amorphous SiO2 surface with Si-CH3 species at an areal density of 4.1 nm⁻², C atom (in C4H8O; bonded to 2 H and 2 C; one of 2 alike) of reacted butanal (turned into C5H11O (with CH3 from the slab, on Si)), 0.69 nm⁻² coverage
functional: r2SCAN on r2SCAN+rVV10 geometries
remark: one small patch, and a learned potential made the glass; other products may be lower
Q_Bader of C (ground state): 0.08 e
C Bader charge (core-hole state, incl. hole charge): -1.09 e
Bader electrons gained by the adsorbate upon core-hole creation (overestimates the charge transfer): 0.21

tetragonal rutile tin dioxide, indium dopant on a tin site (In_Sn), defects of charge -1 at 1×10²⁰ cm⁻³, no scattering by free electrons or holes, mean over crystal directions
functional: HSE06 (partly with r2SCAN force constants) + T-matrix and Boltzmann transport
remark: the same calculation in r2SCAN missed its lab check on dopants that give free carriers; the defect's scattering is probably a little low
lattice thermal conductivity at 300 K with a boundary scattering length of 20 nm: 11.7 W/(m K)
lattice thermal conductivity at 300 K with a boundary scattering length of 100 nm: 22.5 W/(m K)
lattice thermal conductivity at 300 K with a boundary scattering length of 1000 nm: 35.7 W/(m K)